Calculated properties

## diamond (carbon), (Mg_C–N_C) defect complex, charge +1, C3v symmetry
RPBE at r²SCAN's lattice results
average N–C bond length over 3 bonds to the defect N: 1.488 Å